Computed values

## lithium niobite (R3m, no. 160), at 300 K
r2SCAN results
lattice thermal conductivity (a): 28 W/(m K)
lattice thermal conductivity (b): 28 W/(m K)
lattice thermal conductivity (c): 7.3 W/(m K)